Simulation summary

Formula & Symmetry & System & Theory & Remark & Result & experiment \\
\hline
sulfur–cadmium neutral-atom pair in isolation & - & b = 0 trajectory on the lowest electronic state found, as a function of relative translational energy & scalar-relativistic LDA & not checked against measurements & distance of closest approach r$_{0}$ at E = 1000 eV 0.560 angstrom; distance of closest approach r$_{0}$ at E = 3000 eV 0.3814 angstrom & - \\
polar orthorhombic (space group No. 29) ZrO$_{2}$ co-substituted with Y (6.25% of cation sites) and Ce (3.12% of cation sites) plus compensating O-site vacancies (1.56% of O sites) & - & fully relaxed Zr$_{29}$Y$_{2}$CeO$_{63}$ supercell, one special quasi-random structure & r2SCAN+rVV10 & not checked against measurements & bulk modulus (Voigt–Reuss–Hill average) 206 GPa; VRH shear modulus 98 GPa & - \\
H-transfer step from adsorbed CHNH$_{2}$ to the Mo(321) surface, CHNH$_{2}$* → CNH$_{2}$* + H* & - & - & harmonic transition-state theory on r2SCAN+rVV10//rev-vdW-DF2 & the same calculation in rev-vdW-DF2 missed its lab check on barriers & log10 of the forward rate constant in s⁻¹ at 200 °C 10.6; log10 of the forward rate constant in s⁻¹ at 300 °C 11.0; log10 of the forward rate constant in s⁻¹ at 400 °C 11.3; log10 of the site-normalized backward rate constant in s⁻¹ at unit coverages, 300 °C 2.5 & - \\
LaI2 & I4/mmm & - & DFT (PBEsol) & without dispersion, so weakly bound layers or chains may lie too far apart & cell length a 3.881 angstrom; unit-cell edge length c 14.079 angstrom & a = 3.922, c = 13.97 Å (MoSi2 type) \\
amorphous TiO2 & - & reaction Ti-O + H2O → Ti-OH + H-O of one molecule with one Ti-O bond, at one 1.92 Å bond picked as typical, with the attacked Ti bonded to 6 O, and the leaving O to 3 Ti at angles of 97° and 155° to the bond & r2SCAN+rVV10 & a learned potential made the glass; other bonds change too; rough, as the saddle's unstable mode wasn't resolved; the attacked bond doesn't fully break; a higher saddle may lie on the way & zero-point energy correction to the transition-state energy relative to the free gas and the empty glass 0.05 eV & - \\
pyridine adsorbed on bare α-Al2O3(0001) & - & coverage 0.73 per nm², intact & r2SCAN+rVV10 & - & closest bonding distance of adsorbate N to surface Al 1.95 angstrom & - \\
bare NiAl (110) substrate & - & N atom (bonded to 2 C and Sn, and to Al of the surface; N-C 1.47 Å, N-Sn 2.24 Å, N-surface Al 2.08 Å) of intact adsorbed Sn(NMe2)4, coverage = 1.08/nm2 & r2SCAN ΔSCF on r2SCAN+rVV10 geometries & its lab check passed, but had no case like this; partly dissociated, with a bond stretched by over 18% & binding energy of the N 1s photoemission line (zero at the Fermi level, calibrated using one measured line) 398.65 eV & - \\
low-density amorphous InGaZnO$_{4}$ (5.53 g/cm³) & - & O atom (neighbours Ga at 1.84 Å (which has 4 O), Zn at 1.92 Å (4 O), In at 2.07 Å (5 O)), quenched, defect-free, sample ID 8 & r2SCAN meta-GGA & not checked against measurements; a learned potential made the glass & initial-state oxygen 1s core-electron binding energy minus its mean value in the film without defects 0.41 eV & - \\
wurtzite AlN & P63mc & vacancy of Al, net spin 2 μB at charge -1 and 1 μB at charge -2 & HSE06 hybrid DFT & - & ΔQ (-1/-2) 1.21 amu^½ Å; largest single-atom relaxation between charge states -1 and -2 0.11 angstrom & - \\
dangling bond on a twofold-coordinated N atom (two Si neighbors) close to the SiO$_{2}$/Si$_{3}$N$_{4}$ interface & - & d$_{int}$ = 4.4 Å (in a-Si$_{3}$N$_{4}$, from interface #1) & r2SCAN meta-GGA & one site in one model; shallow levels aren't counted & most stable defect charge state with the Fermi energy at the amorphous Si$_{3}$N$_{4}$ valence-band edge 0.00 e; stable charge state at the CBM of amorphous Si$_{3}$N$_{4}$ -1 e & - \\
reaction Mo((CH3)3CNH)(NH)* + H* → Mo(NH)* + (CH3)3CNH2* on Mo/N-terminated β-Mo2N(001) & - & - & optB88-vdW//rev-vdW-DF2 & this method puts whole depositions too far uphill; the program warned about an electronic state & energy change of the surface reaction, each species adsorbed on its own 1.20 eV & - \\
MgO (magnesium oxide) & - & boron incorporated on the magnesium sublattice neighboring nitrogen incorporated on the oxygen sublattice, most stable geometry for each charge state & HSE06 hybrid DFT & not checked against measurements & ΔE$_{f}$ (q = 0) at a hydrostatic volume change ΔV/V$_{0}$ = -1.5% 46 meV; ΔE$_{f}$ (q = 0) at a hydrostatic volume change ΔV/V$_{0}$ = +1.5% -51 meV; change in defect formation energy at -2% biaxial strain in the (001) plane, most favorable orientation, charge state 0 39 meV; change in defect formation energy at +2% biaxial strain in the (001) plane, most favorable orientation, charge state 0 -151 meV; change in defect formation energy at -1% strain under uniaxial stress along [110] for charge state 0, most favorable orientation -17 meV; change in defect formation energy at +1% strain under uniaxial stress along [110] for charge state 0, most favorable orientation -54 meV & - \\